When Mg11(CN2)9(OH)2Cl2 [P-3m1] is calculated with r²SCAN+rVV10, the calculated energy band gap is 2.1 eV. We ran r2SCAN on KTa7Mo2C9 [No. 123] and found that its calculated energy band gap is 0.0 eV.